{"compound": "Mg4Pd2GaAl", "space_group": "P-6m2", "system": "(11-20) surface, 10.9 Å film", "method": "DFT-LDA", "remark": "doubtful: it includes the strain energy of another functional's geometry", "surface energy γ [J m-2]": 1.29}